{"formula": "amorphous 1:2:1 indium-gallium-zinc oxide", "case": "O atom (bonded to 1 In and 2 Ga; 2.78 Å from the defect) at an O vacancy (charge +2; the missing O was bonded to 2 Ga and 1 Zn; nearest metals Zn at 2.2 Å, Ga at 2.3 Å, Ga at 2.3 Å, Ga at 3.0 Å and Ga at 3.2 Å)", "xc": "HSE06 on r2SCAN geometries", "remark": "such values missed their lab check; a learned potential made the glass", "quadrupole coupling C_Q of ¹⁷O [MHz]": 3.83}
{"formula": "otherwise chlorine-terminated Si(001) 2x1 surface", "case": "reaction GeH3CH3(g) → GeH2CH3* + H* (dissociative adsorption) at the two atoms of one dimer (bare Si and bare Si), 2.36 nm² simulation cell", "xc": "transition-state theory on HSE06-D3(BJ)//r2SCAN+rVV10 with a CCSD(T) cluster correction", "remark": "r2SCAN+rVV10 missed its lab check on barriers", "log10 of the rate of crossing the barrier in s⁻¹ (from the gas at 1 Torr, per free site, 400 °C)": 4.3, "log10 of the rate of crossing the barrier in s⁻¹ (from the gas at 1 Torr, per free site, 600 °C)": 3.8, "log10 of the rate of crossing the barrier in s⁻¹ (from the gas at 1 Torr, per free site, 800 °C)": 3.5, "log10 of the rate of crossing the barrier in s⁻¹ (from the gas at 1 Torr, per free site, 1000 °C)": 3.3, "log10 of the rate constant of crossing the barrier in s⁻¹ (from the adsorbed state, 400 °C)": 10.0, "log10 of the rate constant of crossing the barrier in s⁻¹ (from the adsorbed state, 600 °C)": 10.7}
{"formula": "shandite Ni₃Pb₂S₂", "case": "r2SCAN-optimized geometry", "xc": "DFT-r2SCAN", "mean Fermi velocity [×10⁵ m/s]": 3.06}
{"formula": "SiFI₃* on Si/Ti-terminated Ti₅Si₃(0001)", "xc": "RPBE//rev-vdW-DF2", "remark": "the same calculation in rev-vdW-DF2 missed its lab check on binding energies; some starts fell apart, so it may be short-lived", "harmonic free energy of adsorption at 10 Pa (200 °C) [eV]": 0.73, "harmonic free energy of adsorption at 10 Pa (300 °C) [eV]": 0.98, "harmonic free energy of adsorption at 10 Pa (400 °C) [eV]": 1.22}
{"formula": "the reaction 4 CoAl(s) + Co(Me-amd)2(g) → 4 AlN(s) + 5 Co(s) + 7/2 C(s) + 9/2 CH4(g)", "case": "Me-amd: N,N'-dimethylacetamidinate", "xc": "rev-vdW-DF2", "remark": "this method missed its lab check, putting depositions too far uphill", "electronic reaction energy [eV]": -11.40, "reaction free energy with each gas at 1 bar (200 °C) [eV]": -13.18, "reaction free energy with each gas at 1 bar (300 °C) [eV]": -13.47, "reaction free energy with each gas at 1 bar (400 °C) [eV]": -13.74}
{"formula": "C dangling bond (backed by three C, a C on a Si site of the top layer) with N in place of the C near the interface of SiO2 on the polar faces of 4H-SiC (model 4)", "case": "1.1 Å deep in 4H-SiC, interface 1, Si-face (0001) 4H-SiC/SiO₂", "xc": "DFT-HSE06", "remark": "one site in one model", "net spin moment (charge state +2) [μB]": 0.00, "length of the N atom's shortest bond, to C (charge state +2) [Å]": 1.456, "intrinsic atomic orbital (IAO) charge of the N atom (charge state +2) [e]": 0.12}
{"formula": "a vacancy of O at the 180° domain wall on (100) in polar orthorhombic (Pca21) ZrO2", "case": "with the tetragonal pattern kept and the polar layers in register, charge +2, defect at (0.25, 0.75, 0.25) of the non-polar parent's cell, 3-fold O site, one defect per 51 Å² of wall, wall moving with oxygen staying in its cation tetrahedron", "xc": "r2SCAN+rVV10", "remark": "not checked against measurements; the defect changes its form as the wall passes; a layer can be half reversed, so the wall's places are only nominal; the wall slides freely from some places; the fixed cell favours places midway through a step; depends on the cell's width; uncorrected for its images' field, which can attract the wall", "highest overall climb for the wall to pass the defect (easier direction) [eV]": 0.774, "highest overall climb for the wall to pass the defect (harder direction) [eV]": 0.782}
{"formula": "the reaction Ru(tmm)* → Ru(CH2C(CH)CH2)* + H* on Ru(10-11)", "case": "tmm: trimethylenemethane", "xc": "rev-vdW-DF2", "remark": "this method missed its lab check", "activation barrier from the adsorbed reactant [eV]": 0.40}
{"formula": "reaction [Cu(HO₂)(H₂O)₄]⁺ + HO₂⁻ ⇌ [Cu(HO₂)₂(H₂O)₃] + H₂O in water", "case": "ligand, in any protonation state: peroxide", "xc": "ωB97M-V/SMD//B3LYP-D4 with no outer waters", "remark": "this method missed its lab check; the method's mean absolute error on like measurements is 8.1 log units", "log10 of the binding constant at 25 °C": 11.5, "standard Gibbs energy of reaction at 25 °C [kJ/mol]": -65.6}
{"formula": "amorphous InGaZnO4", "case": "O atom (bonded to 1 In, 1 Ga and 1 Zn; to 2 In, 1 Ga and 1 Zn without the defect; 2.61 Å from the defect) at an O vacancy (charge 0; the missing O was bonded to 1 In, 1 Ga and 1 Zn; nearest metals In at 1.6 Å, Ga at 1.6 Å, Zn at 2.7 Å, Zn at 3.1 Å and Ga at 3.4 Å)", "xc": "DFT-r2SCAN", "remark": "such values missed their lab check; a learned potential made the glass", "quadrupole coupling C_Q of ¹⁷O [MHz]": 3.58, "field-gradient asymmetry η": 0.73}
{"formula": "the aqueous cleavage of the Ge-O bond of GeH(GeH3)2-OH (a cluster model of germanium) by H3PO4", "case": "3 further explicit waters, etchant at 1 mol/L, associative path", "xc": "LC-ωPBE-D3(BJ)/SMD//B3LYP-D4", "remark": "this method missed its lab check", "Gibbs energy of the reactant complex relative to the separated reactants (25 °C) [kJ/mol]": 11.3, "Gibbs energy of the intermediate relative to the separated reactants (adduct, 25 °C) [kJ/mol]": 6.6, "Gibbs energy of the product complex relative to the separated reactants (25 °C) [kJ/mol]": -8.2}
{"formula": "4H-SiC", "sg": "P63mc", "case": "Be on Si's site next to interstitial O, 4H polytype, charge -2, Cs symmetry, local vibrational mode: the 3rd highest of 5, mostly of atoms other than the defect's O and Be, in a phonon gap", "xc": "RPBE at r2SCAN's lattice", "remark": "its lab check passed, but had no case like this", "harmonic wavenumber [cm-1]": 692}